First-principles data

Crystal	System	Theory	Remark	Result
amorphous HfO2 with 6.7 F per nm²	reaction MoO2Cl2 → MoO2Cl* + Cl* at a full inhibitor layer of (dimethylamino)trimethylsilane (bound by SiMe3(NMe2) + F* → C2H6N* + SiC3H9F; 2.5 per nm²), 1.19 nm² cell, gas at 10 Pa	transition-state theory on optB88-vdW//r2SCAN+rVV10	not checked against measurements; from a constrained structure, not a true saddle; one patch of a glass that a learned potential made; the product can fall back, so it assumes a further step that takes 1 s; the slab has a lower form; with estimated vibrations	log10 of the net rate per site in s⁻¹, ignoring competing reactions (250 °C) -4.0; log10 of the net rate per site in s⁻¹, ignoring competing reactions (400 °C) -6.1; log10 of the net rate per site in s⁻¹, ignoring competing reactions (550 °C) -7.3
bare TiN(100)	reaction PC4H10O3* → C4H8 + PH2O3* at a full inhibitor layer of butylphosphonic acid (bound by BuPO3H2 → PC4H10O3* + ½ H2; 5.6 per nm²), 1.78 nm² cell	transition-state theory on r2SCAN+rVV10	this method missed its lab check on layers' densities and losses; other bonds change too; the saddle may be that of another motion; with estimated vibrations	log10 of the prefactor of the forward reaction in s⁻¹ (250 °C) 13.3; log10 of the rate constant of the forward reaction in s⁻¹ (250 °C) -30.3
methylated amorphous SiO2 (a model of SiOCH), with 2.8 Si-CH3 and 1.4 OH per nm², carrying the product of O-H* + Mo(C6H6)2 → O-Mo(C6H6)(C6H6·H)*	reaction Mo(C6H6)(C6H6·H)* + H2 → MoH(C6H6)* + C6H6·H2, A = 1.45 nm², P = 10 Pa	transition-state theory on ωB97M-V//r2SCAN+rVV10	not checked against measurements; a lower path may exist; one patch of a glass that a learned potential made; the slab may have a lower form; with estimated vibrations	log10 of the rate constant of the reaction from the adsorbed state in s⁻¹ (250 °C) -1.1
O-precovered W(110) (θ = 0.5 ML, threefold hollows, 2×1 structure)	reaction [C6H6N]* + HfCl4 → Cl* + [C6H6N]HfCl3 at a full inhibitor layer of aniline (bound by aniline → C6H6N* + ½ H2; 3.5 per nm²), A = 1.70 nm², P = 10 Pa	transition-state theory on optB88-vdW//r2SCAN+rVV10	not checked against measurements; from a constrained structure, not a true saddle; the top may be a constrained point on the way into the layer; with estimated vibrations	Arrhenius activation energy of the reaction from the adsorbed state (250 °C) 1.58 eV; log10 of the rate constant of the reaction from the adsorbed state in s⁻¹ (250 °C) -2.5; log10 of the reaction probability per collision (250 °C) -15.3